First-principles data

Task: estimate the r2SCAN result for Zr6TaRh5 (Immm).
Answer: theoretical bandgap 0.00 eV

Task: estimate the HSE06 result for Ba2LaGeS5 (Cmc21).
Answer: theoretical bandgap 0.00 eV

Q: What does HSE06 give for GaF3 (Cmcm)?
A: The theoretical bandgap is 7.73 eV.
In the lab, GaF3 (R-3c) shows a band gap of 9.8 eV.

Q: What does r2SCAN give for Cu6Zn5Ge (P2/m)?
A: The theoretical bandgap is 0.00 eV.